Formula & Space group & Case & Functional & Remark & Result \\
\hline
tetragonal Ba2Os2Cu4As3P2 & I4/mmm, tetragonal & - & r2SCAN meta-GGA & - & formation energy ΔE_cp relative to the most competing phases 44 meV atom⁻¹; total DOS at the Fermi energy 0.47 per eV per atom \\
tetragonal Ba4CaGa2Sb & I4/mcm, tetragonal & - & r2SCAN meta-GGA & - & net magnetization 0.12 μ_B/atom \\
orthorhombic Sc4As3Se & Cmmm, orthorhombic & (010) surface & RPBE & - & E_ad of N using RPBE 0.79 eV \\
orthorhombic YbIrGa & Pnma, orthorhombic & - & r2SCAN meta-GGA & - & incompressibility 120 GPa \\
monoclinic Cu3PSe3S & Cm, monoclinic & - & HSE06 hybrid DFT & - & cell volume per atom 20.0 Å³ per atom \\
tetragonal VCr2 & I4/mmm, tetragonal & (100) surface & r2SCAN meta-GGA & - & surface formation energy 2.52 J/m² \\
trigonal RbNaLiCuTe2 & P3m1, trigonal & (10-13) surface & HSE06, as a correction to r2SCAN+rVV10 & from the mean of two faces 0.3 eV apart; about 1.4 eV less on a face of like energy; a learned potential puts a cut that couldn't be used 0.06 J/m² lower & ionization energy (HSE06) 3.99 eV; hybrid-functional (HSE06) electron affinity at the most stable facet 1.77 eV \\
monoclinic Li2Ag2Zn2GeSiO8 & P21, monoclinic & - & HSE06 hybrid DFT & - & formation energy from the elements -1.72 eV/atom \\